DFT results

Task: estimate the HISS result for an O vacancy with added H near the interface of monoclinic HfO2(001) on amorphous SiO2 (2.0 Å into the amorphous SiO2 from interface 1) (remark: one site in one model; includes a wider rearrangement of the stack; the same calculation in HSE06 missed its lab check).
Answer: height of the +1/-1 charge-state transition level above the valence band maximum of monoclinic HfO2 5.80 eV